Simulation summary

| formula | symmetry | functional | remark | formation energy per atom [eV per atom] |
|---|---|---|---|---|
| ordered Ga₀.₂Al₀.₈N | I4/m, tetragonal | r2SCAN | - | -1.19 |
| Fe₁₃In₃ | Amm2, orthorhombic | BEEF-vdW | doubtful: it includes the strain energy of another functional's geometry | 0.13 |
| Fr₂NiH₄ | I4/mmm, tetragonal | PBEsol | - | -0.16 |
| YSc₄Al₃N₈ | R3m, rhombohedral | LDA | doubtful: it includes the strain energy of another functional's geometry | -1.97 |